Compound; Space group; System; Method; Remark; Result
RbHS (rubidium hydrosulfide); Cmcm, no. 63; +1% biaxial strain in the (001) plane; LDA; -; "strain energy 0.278 meV per atom; average in-plane stress (σxx + σyy)/2 (tensile > 0) 0.241 GPa"
Nb2Pd; I4/mcm; -2.4% biaxial strain in the (001) plane; HSE06; -; atomic volume 17 Å³ per atom
NaAuZn₂Sn; I4mm, no. 107; -; SevenNet-l3i5 (machine-learned potential); without LO-TO splitting; top zone-centre optical mode 148 cm^-1
Mg₂GeSe₄; Fd3̄m, no. 227; at 4.5 GPa; BLYP; -; lowest ω_opt(Γ) (< 0 if imaginary) 39.81 cm^-1
Ba₂PbF₆; Immm, no. 71; +1.6% biaxial strain in the (010) plane, other dimensions held; PBEsol; -; lowest ω_opt(Γ) (< 0 if imaginary) -30.70 cm^-1
Ca2CuO4; I4/mmm; -; MACE-MPA-0 (machine-learned potential); without LO-TO splitting; top zone-centre optical mode 521 cm^-1
CsRbAu₂O₄; Amm2, no. 38; -; r²SCAN; without LO-TO splitting; top zone-centre optical mode 604 cm^-1
Ti₆Zn₂AlIn₃; I4mm, no. 107; -; PET-OMAD-S (machine-learned potential); -; atomic volume 17 Å³ per atom